Calculated properties

* ScHCl (No. 166), Bi on the Sc site (BiSc), 1 in 8: rVV10 density of states N(E) averaged over approximately EF ± 0.4 eV 0.215 states/eV per atom
* NbTi2SnS8 (C2), In substituting for Ti (site 1 of 2), 1 in 8: r²SCAN+D3(BJ) substitution energy 2.9 eV
* TaFePt2 (I4/mmm), (100) surface, 7.7 Å film: r2SCAN theoretical bandgap 0.0 eV
* Np2Pt2In (P4/mbm), (100) surface, 7.6 Å film: r2SCAN (remark: doubtful: it includes the strain energy of another functional's geometry) surface energy per unit area 1.4 J/m²
* Zr2TiSnO8 (No. 51): MACE-MPA-0 (machine-learned potential) (remark: doubtful: the cell and its end members may not have kept one structure) ΔH_mix relative to ZrTiO4 (Pmma) and ZrSnO4 (Pmma) -2.669 meV atom⁻¹
* Ga2Al5P7 (No. 160), Se on the P site (SeP) (site 5 of 7), 1 in 21: DD-r²SCANH theoretical largest gap near EF 1.853 eV, theoretical energy of the lowest unoccupied state relative to the highest occupied state 0.000 eV
* Sr2RuGa3 (No. 194), neutral Sr vacancy (VSr), 36-atom cell: r2SCAN average displacement of first-nearest-neighbor atoms away from the defect site -0.010 angstrom, maximum host-atom displacement Δr_max 0.462 angstrom
* Co3Ni2Cu5 (No. 156): r2SCAN E_f 0.0 eV/atom